Computed values

When Fe₂Co₄SiGe₃ [Pmm2] is calculated with r²SCAN (remark: doubtful: it includes the strain energy of another functional's geometry), the E_mix (ref. FeCo₂Ge₂ and FeCo₂Si₂, both Pmma) is 3.172 meV per atom.